{"formula": "+2.5% strained C-terminated 3C-SiC(111) surface functionalized with ⅔ NC and ⅓ P", "xc": "VASP (PBE)", "remark": "counted from the hydrogen-terminated face", "change in surface stress [N/m]": -5.57}
{"formula": "Si-terminated 3C-SiC(111) surface fully covered with F, H and NH₂ in a 1:1:1 ratio", "xc": "Our DFT code (LDA)", "remark": "counted from the hydrogen-terminated face", "change in surface stress [N/m]": 0.0655}
{"formula": "CH₃/H/SH-terminated Si(111) (1:1:1) at a strain of +1%", "xc": "DFT-PBEsol", "remark": "counted from the hydrogen-terminated face", "change in surface stress [N/m]": 0.0779}
{"formula": "diamond (111) with mixed Cl/F/H termination (1/3 ML each) under −2.5% strain", "xc": "Our DFT code (LDA)", "remark": "counted from the hydrogen-terminated face", "change in surface stress [N/m]": -4.18}